hybrid DFT (HSE06) gives N incorporated on the O sublattice in cubic indium oxide (spin-polarized, total moment 0 μB at charge state +1 and 1 μB at charge state 0) (remark: one charge is never the lowest (negative U); a lower electronic state was found; one vibration describes it poorly; the host also self-traps holes; such barriers missed their lab check, and real ones can be far lower) a classical hole capture barrier at charge 0 from the configuration coordinate diagram of 0.19 eV.

HISS gives the Cr–B complex (Cr_i–B_Si) in diamond cubic silicon (spin-polarized, total moment 4 μB at charge state +1 and 5 μB at charge state 0) (remark: from an extrapolated curve; such barriers missed their lab check, and real ones can be far lower) a classical hole capture barrier at charge 0 from the configuration coordinate diagram of 0.24 eV.

DFT (r2SCAN) predicts that S on O's site next to interstitial H in α-quartz SiO2 (P3221) (net spin 0 μB at charge +1 and 1 μB at charge 0, in a metastable form at charge 0) (remark: one charge is never the lowest (negative U); one vibration describes it poorly; from an extrapolated curve; such barriers missed their lab check, and real ones can be far lower) has an electron capture barrier E_b (classical, CCD, initial charge state q = +1) of 0.04 eV, a Marcus barrier height for electron trapping at the defect with charge +1 of 0.15 eV and a Marcus activation energy for hole capture by the defect in charge state 0 of 0.25 eV.

hybrid DFT (HSE06) predicts that Ta on Hf's site in HfZrO4 (Pc) (net spin 1 μB at charge 0 and 2 μB at charge -1) (remark: such barriers missed their lab check, and real ones can be far lower) has an electron capture barrier E_b (classical, CCD, initial charge state q = 0) of 0.01 eV and a Marcus barrier height for electron trapping at the defect with charge 0 of 0.02 eV.

HISS predicts that the vacancy–Sn complex (V_Zn–Sn_In) in InGaZnO4 (IGZO) (P2/m, No. 10) (cations ordered, In site, first shell of 6 O with mean distance 2.19 Å, m_tot = 1 μB at q = 0 and 0 μB at q = -1) (remark: one charge is never the lowest (negative U); such barriers missed their lab check, and real ones can be far lower) has an electron capture barrier E_b (classical, CCD, initial charge state q = 0) of 0.19 eV, a Marcus barrier height for electron trapping at the defect with charge 0 of 0.21 eV, a classical hole capture barrier at charge -1 from the configuration coordinate diagram of 0.00 eV and a Marcus activation energy for hole capture by the defect in charge state -1 of 0.00 eV.

DD-r2SCAN predicts that the Si–C complex (Si_Hf–C_O) in monoclinic hafnium oxide (P21/c, No. 14) (O site with 4 Hf ligands, mean bond length 2.20 Å, net spin moment 0 μB when the charge is +2 and 1 μB when it is +1, metastable geometry at charge +2) (remark: it has rearranged away from the named sites; one charge is never the lowest (negative U); the host also self-traps holes; such barriers missed their lab check, and real ones can be far lower) has a classical hole capture barrier at charge +1 from the configuration coordinate diagram of 0.43 eV and a Marcus activation energy for hole capture by the defect in charge state +1 of 0.38 eV.

HISS gives Cr incorporated on the Zn sublattice in zinc-blende ZnSe (spin-polarized, total moment 3 μB at charge state +1 and 4 μB at charge state 0) (remark: such barriers missed their lab check, and real ones can be far lower) a classical hole capture barrier at charge 0 from the configuration coordinate diagram of 0.00 eV and a Marcus activation energy for hole capture by the defect in charge state 0 of 0.00 eV.

DFT (r2SCAN) predicts that As on Ga's site next to interstitial H in zinc-blende GaAs (F-43m) (net spin 0 μB at charge +1 and 1 μB at charge 0, in a metastable form at charge +1) (remark: one charge is never the lowest (negative U); such barriers missed their lab check, and real ones can be far lower) has an electron capture barrier E_b (classical, CCD, initial charge state q = +1) of 0.41 eV, a Marcus barrier height for electron trapping at the defect with charge +1 of 0.46 eV, a classical hole capture barrier at charge 0 from the configuration coordinate diagram of 0.25 eV and a Marcus activation energy for hole capture by the defect in charge state 0 of 0.20 eV.

DFT (r2SCAN) predicts that the C–As complex (C_Ge–As_Ge) in diamond-cubic germanium (Fd-3m, No. 227) (spin-polarized, total moment 0 μB at charge state +1 and 1 μB at charge state 0) (remark: a lower electronic state was found; the pair isn't bound at some charges; from an extrapolated curve; such barriers missed their lab check, and real ones can be far lower) has an electron capture barrier E_b (classical, CCD, initial charge state q = +1) of 0.00 eV, a Marcus barrier height for electron trapping at the defect with charge +1 of 0.01 eV and a Marcus activation energy for hole capture by the defect in charge state 0 of 0.04 eV.

DD-r2SCAN predicts that vanadium incorporated on the Si sublattice neighboring Ga incorporated on the Si sublattice in 4H-silicon carbide (hk configuration on Si sites, total magnetic moment 1 μ_B for q = -1 and 2 μ_B for q = -2) (remark: the pair isn't bound at some charges; such barriers missed their lab check, and real ones can be far lower) has an electron capture barrier E_b (classical, CCD, initial charge state q = -1) of 0.14 eV and a Marcus barrier height for electron trapping at the defect with charge -1 of 0.14 eV.

HISS gives Na incorporated on the Al sublattice in 2H-aluminum nitride (spin-polarized, total moment 3 μB at charge state +1 and 2 μB at charge state 0) (remark: the spin is unsure; from an extrapolated curve; such barriers missed their lab check, and real ones can be far lower) a classical hole capture barrier at charge 0 from the configuration coordinate diagram of 0.10 eV.

HISS gives N on B's site in h-BN (P63/mmc) (net spin 1 μB at charge +1 and 0 μB at charge 0) (remark: such barriers missed their lab check, and real ones can be far lower) a classical hole capture barrier at charge 0 from the configuration coordinate diagram of 0.55 eV and a Marcus activation energy for hole capture by the defect in charge state 0 of 0.53 eV.

DD-r2SCAN gives Fe on Al's site in rhombohedral LaAlO3 (R-3c) (net spin 5 μB at charge 0 and 4 μB at charge -1) (remark: from an extrapolated curve; such barriers missed their lab check, and real ones can be far lower) an electron capture barrier E_b (classical, CCD, initial charge state q = 0) of 0.20 eV.

HISS predicts that the vacancy–Ga complex (V_Zn–Ga_Zn) in wurtzite zinc oxide (spin-polarized, total moment 2 μB at charge state +1 and 1 μB at charge state 0) (remark: from an extrapolated curve; such barriers missed their lab check, and real ones can be far lower) has an electron capture barrier E_b (classical, CCD, initial charge state q = +1) of 0.40 eV and a classical hole capture barrier at charge 0 from the configuration coordinate diagram of 0.00 eV.

DD-r2SCAN gives Ga incorporated on the Ti sublattice in rutile (titanium dioxide) (spin-polarized, total moment 2 μB at charge state +1 and 1 μB at charge state 0) (remark: depends on the cell's size; from an extrapolated curve; such barriers missed their lab check, and real ones can be far lower) an electron capture barrier E_b (classical, CCD, initial charge state q = +1) of 0.74 eV and a Marcus barrier height for electron trapping at the defect with charge +1 of 0.71 eV.

DD-r2SCAN gives the O–Al complex (O_N–Al_Si) in beta-silicon nitride (N site in a shell of 3 Si, mean radius 1.73 Å, charge states -1 and -2 with net moments of 1 μB and 0 μB respectively) (remark: one charge is never the lowest (negative U); the pair isn't bound at some charges; such barriers missed their lab check, and real ones can be far lower) an electron capture barrier E_b (classical, CCD, initial charge state q = -1) of 0.09 eV, a Marcus barrier height for electron trapping at the defect with charge -1 of 0.09 eV and a Marcus activation energy for hole capture by the defect in charge state -2 of 2.33 eV.

HISS predicts that the vacancy–C complex (V_O–C_O) in sapphire (alumina) (total magnetic moment 1 μB for q = -1 and 0 μB for q = -2, metastable configuration at q = -2) (remark: such barriers missed their lab check, and real ones can be far lower) has an electron capture barrier E_b (classical, CCD, initial charge state q = -1) of 0.59 eV and a Marcus barrier height for electron trapping at the defect with charge -1 of 0.59 eV.

DD-r2SCAN gives Hg incorporated on the Sn sublattice in cassiterite (tin dioxide) (spin-polarized, total moment 1 μB at charge state +1 and 2 μB at charge state 0) (remark: from an extrapolated curve; such barriers missed their lab check, and real ones can be far lower) a classical hole capture barrier at charge 0 from the configuration coordinate diagram of 0.01 eV.

HISS predicts that the vacancy–Ca complex (V_O–Ca_Ga) in beta-gallium oxide (C2/m, No. 12) (Ga site with 6 O neighbours at a mean 2.00 Å and O site with 3 Ga neighbours at a mean 1.87 Å, magnetic moment 1 μ_B at q = 0 and 0 μ_B at q = -1, metastable configuration at q = 0) (remark: one charge is never the lowest (negative U); such barriers missed their lab check, and real ones can be far lower) has an electron capture barrier E_b (classical, CCD, initial charge state q = 0) of 0.11 eV and a Marcus barrier height for electron trapping at the defect with charge 0 of 0.13 eV.

hybrid DFT (HSE06) gives As on Ga's site in CuAu-I ordered InGaAs2 (P-4m2) (net spin 0 μB at charge +2 and 1 μB at charge +1) (remark: such barriers missed their lab check, and real ones can be far lower) an electron capture barrier E_b (classical, CCD, initial charge state q = +2) of 0.05 eV, a Marcus barrier height for electron trapping at the defect with charge +2 of 0.05 eV, a classical hole capture barrier at charge +1 from the configuration coordinate diagram of 0.02 eV and a Marcus activation energy for hole capture by the defect in charge state +1 of 0.02 eV.

DD-r2SCAN predicts that Sr incorporated on the Zr sublattice in monoclinic zirconia (P21/c, No. 14) (total magnetic moment 0 μB for q = 0 and 1 μB for q = -1, metastable configuration at q = -1) (remark: one charge is never the lowest (negative U); the carrier changes its orbital on the way; one vibration describes it poorly; the host also self-traps holes; such barriers missed their lab check, and real ones can be far lower) has a classical hole capture barrier at charge -1 from the configuration coordinate diagram of 0.87 eV.

DD-r2SCAN gives P on N's site next to a vacancy of N in wurtzite GaN (P63mc) (net spin 1 μB at charge +2 and 0 μB at charge +1) (remark: one charge is never the lowest (negative U); such barriers missed their lab check, and real ones can be far lower) an electron capture barrier E_b (classical, CCD, initial charge state q = +2) of 1.34 eV, a Marcus barrier height for electron trapping at the defect with charge +2 of 1.53 eV, a classical hole capture barrier at charge +1 from the configuration coordinate diagram of 0.00 eV and a Marcus activation energy for hole capture by the defect in charge state +1 of 0.01 eV.

HISS gives an O vacancy in wurtzite beryllium oxide (spin-polarized, total moment 1 μB at charge state -1 and 0 μB at charge state -2) (remark: one charge is never the lowest (negative U); such barriers missed their lab check, and real ones can be far lower) an electron capture barrier E_b (classical, CCD, initial charge state q = -1) of 0.08 eV and a Marcus barrier height for electron trapping at the defect with charge -1 of 0.01 eV.

hybrid DFT (HSE06) gives Sb incorporated on the La sublattice in A-lanthanum oxide (spin-polarized, total moment 0 μB at charge state 0 and 1 μB at charge state -1) (remark: one charge is never the lowest (negative U); the host also self-traps holes; such barriers missed their lab check, and real ones can be far lower) a classical hole capture barrier at charge -1 from the configuration coordinate diagram of 1.65 eV.

DD-r2SCAN predicts that F incorporated on the O sublattice in Si2N2O (disilicon dinitride oxide) (Cmc21, No. 36) (total magnetic moment 1 μB for q = 0 and 0 μB for q = -1, metastable configuration at q = 0) (remark: one charge is never the lowest (negative U); it has rearranged away from the named sites; one vibration describes it poorly; such barriers missed their lab check, and real ones can be far lower) has an electron capture barrier E_b (classical, CCD, initial charge state q = 0) of 0.17 eV, a Marcus barrier height for electron trapping at the defect with charge 0 of 0.09 eV and a Marcus activation energy for hole capture by the defect in charge state -1 of 0.14 eV.

HISS predicts that a vacancy of Ga in zinc-blende GaP (F-43m) (net spin 1 μB at charge -2 and 0 μB at charge -3) (remark: from an extrapolated curve; such barriers missed their lab check, and real ones can be far lower) has an electron capture barrier E_b (classical, CCD, initial charge state q = -2) of 0.46 eV and a classical hole capture barrier at charge -3 from the configuration coordinate diagram of 1.37 eV.